| compound | system | functional | remark | adsorption energy (negative if bound) [eV] |
|---|---|---|---|---|
| acetylacetone (enol) adsorbed on bare bixbyite Y2O3(111) | coverage 0.52 per nm², intact | RPBE-D3//r2SCAN+rVV10 | at best metastable, as a reacted form is lower in r2SCAN+rVV10 | -1.58 |